According to DFT (PBEsol), Se replacing Br (site 2 of 2) in CsBrF$_{4}$ (No. 12) (substituted fraction x = 1/4) has a cell spin magnetic moment of 1 μ_B and a largest single-site spin moment (m$_{max}$) of 0.341 μ_B. At the hybrid DFT (HSE06) level, a (11$\bar{2}$0)-oriented surface of ordered HgSe$_{0.5}$Te$_{0.5}$ (No. 156) (t$_{film}$ = 8.9 Å) shows a CBM depth below vacuum of 4.22 eV. According to DFT (PBE), the (110) surface of CuSn4 (Ccce) (11.3 Å film) has a vacuum work function of 4.14 eV. At the WC level, a (100)-oriented surface of WGeSi (No. 107) (t$_{film}$ = 6.6 Å) (remark: doubtful: it includes the strain energy of another functional's geometry) shows a surface energy of 2.58 J m⁻². According to DFT-LDA, a (11$\bar{2}$0)-oriented surface of NiCo$_{2}$Ge$_{2}$ (No. 156) (t$_{film}$ = 3.8 Å) has a computed band gap E$_{g}$ of 0.00 eV. At the DFT (PBE) level, a (10$\bar{1}$0)-oriented surface of δ-AuSn (No. 194) (t$_{film}$ = 15.3 Å) shows an average nearest-neighbour interatomic distance of 2.840 angstrom, a distance between the top and bottom atomic planes of the slab of 13.52 angstrom and a shortest interatomic contact of 2.803 angstrom. At the PET-OMat-S (machine-learned potential) level, Ti$_{3}$HfCN$_{3}$ (No. 160) shows a G$_{VRH}$ of 160.1 GPa, an E$_{Hill}$ of 397.3 GPa, a c$_{11}$ of 464.1 GPa, a c$_{12}$ of 147.4 GPa, a c$_{13}$ of 156.3 GPa and a c$_{33}$ of 448.9 GPa. At the DFT (PBE) level, Te substituting for Sb (site 5 of 5) in Ga4Al4As3Sb5 (P1) (1 in 10) (remark: doubtful) shows a substitutional energy of 0.00 eV. According to DFT (PBEsol), a (010)-oriented surface of HfTi$_{2}$Si$_{3}$C$_{6}$ (No. 8) (t$_{film}$ = 9.7 Å) has an ionization potential of 4.40 eV. At the DFT (PBE) level, a neutral vacancy on the Hf sublattice in Ti$_{2}$HfCN$_{2}$ (No. 44) (supercell size: 30 atoms, reference: pure elements) (remark: doubtful: it includes the strain energy of another functional's geometry) shows a defect formation enthalpy ΔH$_{f}$ of 4.47 eV. According to DFT (PBE), a (110)-oriented surface of cubic CdF$_{2}$ (t$_{film}$ = 5.8 Å) has an ionization potential of 7.16 eV. Experimentally, CdF2 (Fm-3m) has an ionisation energy of 11.7 eV (photoemission threshold, Ar-sputtered and annealed surface, UPS). At the SevenNet-0 (machine-learned potential) level, neutral interstitial H in Ba$_{2}$TiNbO$_{6}$ (No. 123) (supercell size: 30 atoms, reference: pure elements) shows a defect formation enthalpy ΔH$_{f}$ of 1.04 eV.